## cubic Y2O3 in Ia-3, #206, pair made of an aluminum dopant on an yttrium site and an aluminum dopant on an yttrium site, charge -1, spin 1/2, on the Y site with 6 O at a mean 2.28 Å and the Y site with 6 O at a mean 2.28 Å, about C1 symmetry, nucleus: Y with 6 O at 2.24 to 2.39 Å, 3.83 Å from the atom with the most spin
r²SCAN on HSE06 geometries results
remark: hardly checked against measurements for such a metal; the orbital term is left out, and may be large; the isotropic part lacks core polarization
isotropic part of the ⁸⁹Y hyperfine tensor: -17.1 MHz
⁸⁹Y uniaxial hyperfine constant (A∥ − a_iso)/2: -2.51 MHz